| crystal | symmetry | system | functional | remark | electron work function [eV] |
|---|---|---|---|---|---|
| tetragonal Pd6 Si1 Zn1 | I4/mmm, tetragonal | (100) face, 8.1 Å thick film | DFT (PBEsol) | - | 4.96 |
| RuSn | Pm-3m | (110) surface, 9.0 Å film | vdW-DF3-opt1 | doubtful | 4.80 |
| Ca8 Mg2 Rh1 | - | film with its surfaces parallel to the (001) planes, about 13 Å thick, orientation given in the ordered crystal's axes, with barium in place of the outermost calcium | r2SCAN meta-GGA | - | 2.49 |
| hexagonal Ga1 Mg1 | P6̄m2, hexagonal | (112̄0) face, 9.5 Å thick film | DFT (PBEsol) | - | 3.43 |